Y,Ce-codoped polar orthorhombic (Pca2_1) Hf0.5Zr0.5O2 with Y on 6.25% and Ce on 3.12% of the cation sites and compensating vacancies on 1.56% of the O sites, zero external stress, one special quasi-random Zr15Hf14Y2CeO63 cell, domain-wall-free switching with interchange of the spacer and polar layers by HSE06 on r2SCAN+rVV10 geometries -> computed electronic band gap (at the transition state) 3.85 eV
Hf0.5Zr0.5O2:Zn (Pca2₁, 3.12% cation-site substitution, 1.56% of O sites vacant for charge balance), σ = 0, single SQS configuration, Zr16Hf15ZnO63 by HSE06 on r2SCAN+rVV10 geometries (remark: not checked against measurements) -> computed electronic band gap (counting any defect levels) 5.14 eV
polar orthorhombic (Pca21) HfO2 with Ba on 3.12% of the cation sites and compensating vacancies on 1.56% of the O sites, (111) film at +3% biaxial strain, one quasi-random Hf31BaO63 cell, lowest unconstrained path found for polarization reversal in 32 formula units by HSE06 on r2SCAN+rVV10 geometries -> computed electronic band gap (at the transition state) 5.78 eV
rutile-structured TiO2 with Ti-site Zr substitution (1 in 8 f.u.), (001) epitaxial film at a biaxial misfit strain of +2%, C2 phase by HSE06 on r2SCAN+rVV10 geometries (remark: not checked against measurements) -> computed electronic band gap 3.62 eV
P21/c Hf0.5Zr0.5O2 with 6.25% of the cations replaced by Lu and 6.25% by Ta, σ = 0, single SQS configuration, Hf14Zr14Lu2Ta2O64 by r²SCAN (remark: not checked against measurements) -> computed electronic band gap (counting any defect levels) 4.02 eV
tetragonal (P42/nmc) HfO2 with In on 3.12% of the cation sites and Ta on 3.12% of the cation sites, stress-free, one quasi-random Hf30InTaO64 cell by HSE (remark: not checked against measurements; the tetragonal cell is distorted, and is tetragonal only on average) -> computed electronic band gap (counting any defect levels) 5.60 eV
wurtzite BeO alloyed with Mg at 8.33% of the cation sites, σ = 0, single SQS configuration, Be44Mg4O48 by GGA-PBEsol (remark: the same calculation in HSE06 missed its lab check) -> computed electronic band gap (counting any defect levels) 6.75 eV
polar orthorhombic (Pca21) Hf0.5Zr0.5O2 with Ge on 6.25% of the cation sites, (111) film, in-plane biaxial strain +2%, a single quasi-random Hf15Zr15Ge2O64 configuration by HSE06 on r2SCAN+rVV10 geometries (remark: not checked against measurements) -> computed electronic band gap (counting any defect levels) 5.59 eV
polar orthorhombic (Pca21) ZrO2 with Y on 6.25% of the cation sites and compensating vacancies on 1.56% of the O sites, (111) film at +2% biaxial strain, one quasi-random Zr30Y2O63 cell, lowest unconstrained path found for polarization reversal in 32 formula units by HSE06 on r2SCAN+rVV10 geometries -> computed electronic band gap (at the transition state) 5.09 eV
wurtzite MgO with 5 Be for Mg in 16 formula units, lowest arrangement found, stress-free, space group P1 by HSE06 on r2SCAN+rVV10 geometries (remark: not checked against measurements; the wurtzite cell's phonons weren't tested) -> computed electronic band gap 5.53 eV
P21/c monoclinic phase of Hf0.5Zr0.5O2 with Si dopants occupying 6.25% of cation sites, in-plane lattice fixed to the polar phase's (001) plane at +1% biaxial strain, most stable orientation of this phase, one Hf15Zr15Si2O64 special quasirandom structure by r²SCAN (remark: not checked against measurements) -> computed electronic band gap (counting any defect levels) 4.53 eV
16-formula-unit cell of brookite TiO2 with 1 Zr substituted for Ti, P1 crystal, free of mechanical stress by HSE06 on r2SCAN+rVV10 geometries (remark: not checked against measurements; the brookite cell's phonons weren't tested) -> computed electronic band gap 3.94 eV